Mg$_3$CaH$_8$ (Immm), neutral H vacancy (next to 1 Ca, 1 H and 2 Mg), cell size N$_{atoms}$ = 24 / PBEsol / computed max. energy gap near E$_F$ 1.997 eV / computed ε(lowest unoccupied) − ε(highest occupied) 0.000 eV
ordered Sn$_{0.5}$Si$_{0.5}$HfO$_4$ (Imm2) / PBEsol / computed max. energy gap near E$_F$ 2.494 eV / computed ε(lowest unoccupied) − ε(highest occupied) 2.494 eV
O3-type sodium chromium disulfide, neutral Cr vacancy, cell size N$_{atoms}$ = 28 / HSE06 / computed max. energy gap near E$_F$ 1.674 eV / computed ε(lowest unoccupied) − ε(highest occupied) 0.000 eV / net μ$_{spin}$ per cell 15 μB / maximum spin magnetic moment on a single atom 3.079 μB
ordered Sc$_{0.4}$In$_{0.2}$Al$_{0.4}$N (R3m), Co-for-Al substitution (site 2 of 2), 1 of 8 replaced / LDA / computed max. energy gap near E$_F$ 0.947 eV / computed ε(lowest unoccupied) − ε(highest occupied) 0.947 eV